1. tetragonal H4IN, atomically thin sheet, 2 layers: BEEF-vdW calculated smallest direct gap 3.766 eV
2. CMgN2(110) surface (I-42d, #122), 15.8 Å film: vdW-DF2 (remark: doubtful: the cells may differ in a second way, such as a distortion that only some of them made, so their differences needn't come from the stated change) calculated smallest direct gap 4.073 eV
3. As2B4PSb(11-20) surface (R3m, #160), 3.4 Å film: DFT-HSE06 calculated smallest direct gap 2.177 eV
4. Al2GaP2Sb(100) surface (I-4m2, #119), 4.0 Å film: DFT-r2SCAN calculated smallest direct gap 1.538 eV
5. AsIn4N3(11-20) surface (P3m1, #156), 9.2 Å film: DFT-HSE06 calculated smallest direct gap 0.413 eV
6. AgScTe2 (R3m, #160): DFT-HSE06 calculated smallest direct gap 1.876 eV
7. orthorhombic perovskite InO3Y(001) surface, 5.5 Å film: DFT-HSE06 calculated smallest direct gap 3.389 eV
8. CdZn2S3 (Cc), (010) surface, 5.9 Å film: DFT-HSE06 calculated smallest direct gap 3.175 eV
9. Al2As3B(100) surface (I-4m2, #119), 9.4 Å film: DFT-r2SCAN calculated smallest direct gap 0.963 eV
10. MgPb2Se3 (P-3m1), (10-10) surface, 10.8 Å film: DFT-HSE06 calculated smallest direct gap 1.329 eV
11. AgAlCdTe3(010) surface (Cm, #8), 6.6 Å film: DFT-PBEsol calculated smallest direct gap 0.984 eV
12. Ag2KPSe4 (I-42m, #121): DFT-HSE06 calculated smallest direct gap 2.059 eV, hole mass (harmonic mean over directions) 0.520 m_e
13. LuBiO4 (C2/c): HSEsol+SOC calculated smallest direct gap 2.317 eV, hole mass (harmonic mean over directions) 3.499 m_e
14. F6SrTi(001) surface (Fm-3m, #225), 12.8 Å film: DFT-HSE06 calculated smallest direct gap 6.886 eV
15. SSeSn (P6_3mc, #186): PBE0@PBE calculated smallest direct gap 2.459 eV
16. AcOPZn (P4/nmm, #129): DFT-HSE06 calculated smallest direct gap 1.290 eV, hole mass (harmonic mean over directions) 0.402 m_e